First-principles data

## SrCdSb2O7 (Imma)
G0W0 with the Bethe-Salpeter equation (from r²SCAN) results
remark: estimated for the indirect exciton, with the direct one at 3.76 eV
calculated optical energy gap from BSE on top of G0W0: 3.67 eV

## BeInAl2SiN5 (P21)
G0W0 with the Wannier-Mott model (from r²SCAN) results
remark: with the binding by the Wannier-Mott model
calculated optical energy gap from BSE on top of G0W0: 4.93 eV
energy of the lowest-lying direct excitonic state at the G₀W₀+BSE level: 4.99 eV

## BaMoO3F2 (P-1)
G0W0 with the Bethe-Salpeter equation (from r²SCAN) results
remark: estimated for the indirect exciton, with the direct one at 3.98 eV
calculated optical energy gap from BSE on top of G0W0: 3.88 eV

## K2Ba3Pd4O8 (Pm)
G0W0 with the Bethe-Salpeter equation (from r²SCAN) results
calculated optical energy gap from BSE on top of G0W0: 2.12 eV
energy of the lowest-lying direct excitonic state at the G₀W₀+BSE level: 2.15 eV
binding energy E_b of the lowest singlet exciton (G₀W₀ bands): 1.33 eV

## LiSnPS (Pca21)
G0W0 with the Wannier-Mott model (from r²SCAN) results
remark: with the binding by the Wannier-Mott model
calculated optical energy gap from BSE on top of G0W0: 2.95 eV
energy of the lowest-lying direct excitonic state at the G₀W₀+BSE level: 2.95 eV

## Li2GeS3 (Cmc21)
G0W0 with the Bethe-Salpeter equation (from r²SCAN) results
remark: estimated for the indirect exciton, with the direct one at 3.80 eV
calculated optical energy gap from BSE on top of G0W0: 3.54 eV